| compound | space group | system | functional | remark | result |
|---|---|---|---|---|---|
| Al2InN4Sc | P-4m2, tetragonal | at 7.5 GPa | SevenNet-0 (machine-learned potential) | without LO-TO splitting | highest zone-center phonon frequency 734 cm-1 |
| PRbSn | R3m, rhombohedral | - | MVS | - | mean electron effective mass 0.39 m_e |
| BrK2N3 | P4/mbm, tetragonal | - | HSE06 | - | density 2.493 g/cm³; mean distance to the nearest neighbour 2.161 Å; lattice constant a 5.948 Å; lattice constant c 7.536 Å; mean distance from the K site to its 4 nearest neighbours 2.957 Å |
| Br4VZn | C2/m, monoclinic | - | LDA | not the ground state | net magnetic moment 0.5 μB/atom |
| Mg2S2SeTeZn2 | Pm, monoclinic | - | HSE06 | doubtful: it includes the strain energy of another functional's geometry | energy of mixing from Zn4S2SeTe and Mg4S2SeTe in the Pm structure -4.809 meV/atom |
| HgMn3SeTe3 | P3m1, trigonal | - | PET-OMat-S (machine-learned potential) | not the ground state | volume 32 Å³/atom |
| Mn4RhTa | F-43m, cubic | - | PET-OMat-S (machine-learned potential) | - | bulk modulus 233 GPa |
| Hf2MgRh | P4mm, tetragonal | at 6 GPa | PBEsol | - | calculated band gap 0.0 eV |
| AgK5O2Po | P4/mmm, tetragonal | - | HSE06 | - | calculated smallest direct gap 2.466 eV |
| AsIn4NP2 | R3m, rhombohedral | - | PET-MAD-S 1.6 (machine-learned potential) | - | elastic constant C44 27.02 GPa; Poisson's ratio (Hill average) 0.310; Vickers hardness (empirical estimate) 4.649 GPa; longitudinal speed of sound in a polycrystal 4.566 km/s; transverse speed of sound in a polycrystal 2.395 km/s; elastic Debye temperature 278.1 K |
| GaMgRhTi | F-43m, cubic | - | PBEsol | - | elastic constant C44 101.7 GPa; Poisson's ratio (Hill average) 0.335 |
| Cu7P | Fm-3m, cubic | - | PET-MAD-S 1.6 (machine-learned potential) | - | lowest optical phonon at the zone centre (negative if imaginary) 52.23 cm⁻¹ |
| CdIrZn2 | I-4m2, tetragonal | - | PBEsol | - | lowest optical phonon at the zone centre (negative if imaginary) 88.24 cm⁻¹ |
| AgH6IrPb | P3m1, trigonal | - | PBEsol | - | formation energy 0.1 eV/atom |
| Ag2CsNaTe2 | P-3m1, trigonal | - | DD-r2SCANH | - | calculated smallest direct gap 1.443 eV |
| LiRuSbZr | F-43m, cubic | - | PBEsol | - | mean electron effective mass 0.51 m_e |
| Cs2Pd2PtSe4 | Fmmm | - | PBEsol | doubtful | mean electronic relative permittivity 7.261; long-wavelength refractive index (mean over directions) 2.695 |
| AuGa2Mg4Pt3 | C2, monoclinic | under biaxial strain of +3% in the (001) plane | r²SCAN | - | lowest optical phonon at the zone centre (negative if imaginary) 51.06 cm⁻¹ |
| GePb | Cm, monoclinic | at 3 GPa | r²SCAN | - | lattice constant a 14.62 Å; lattice constant b 4.237 Å; lattice constant c 6.379 Å; density 7.813 g/cm³; mean distance to the nearest neighbour 2.570 Å; mean distance from the Pb site to its 4 nearest neighbours 2.812 Å |
| Hf5Sn2Ti | I4/mmm, tetragonal | - | PET-OMat-S (machine-learned potential) | - | elastic constant C44 66.37 GPa; highest zone-centre vibration of the computed cell 166.9 cm⁻¹; Poisson's ratio (Hill average) 0.357; longitudinal speed of sound in a polycrystal 3.596 km/s; transverse speed of sound in a polycrystal 1.696 km/s; elastic Debye temperature 205.3 K |
| AlAs2B3N2 | Cmm2, orthorhombic | - | PET-MAD-S 1.6 (machine-learned potential) | - | volume 11 Å³/atom |
| SeS2 (selenium disulphide) | C2, monoclinic | under uniaxial strain of +1% in the [010] direction | DD-RSH-CAM | - | calculated band gap 2.6 eV |
| Al3AuPd2 | P4/mmm, tetragonal | - | vdW-DF-C09 | - | volume 15 Å³/atom |
| MgOSrTe | P63mc, hexagonal | - | r²SCAN | - | lowest optical phonon at the zone centre (negative if imaginary) 52.96 cm⁻¹; mean electronic relative permittivity 4.426; long-wavelength refractive index (mean over directions) 2.104; birefringence (extraordinary less ordinary index) -0.133 |
| CdMg2S2Se | Imm2, orthorhombic | - | PBEsol | - | bulk modulus 55 GPa |
| Ca6SSe3Te2 | C2/m, monoclinic | - | PET-OMAD-S (machine-learned potential) | - | formation energy -1.9 eV/atom |
| α-elemental nitrogen | Pa-3, cubic | - | rVV10 | doubtful: the result may have an error that comes from the set-up or the analysis | lowest optical phonon at the zone centre (negative if imaginary) -34.56 cm⁻¹ |
| AlCu2Sc3 | P4/mmm, tetragonal | in the unit cell of Ti3Cu2Al | r²SCAN | - | mean distance to the nearest neighbour 2.685 Å; mean distance from the Sc site to its 12 nearest neighbours 2.754 Å |
| BiLa3O3 | C2/m, monoclinic | - | r²SCAN | - | lowest optical phonon at the zone centre (negative if imaginary) 44.39 cm⁻¹ |
| PbSSnTe | P21/m, monoclinic | - | r²SCAN | - | formation energy -0.4 eV/atom |
| NbW2C | Cmcm | - | HSE12s | - | volume 13 Å³/atom |
| Ca2N2S | C2/c, monoclinic | under uniaxial strain of +1.6% in the [010] direction | TASK | - | density of states within about 0.2 eV of the Fermi level 0.486 states/eV per atom |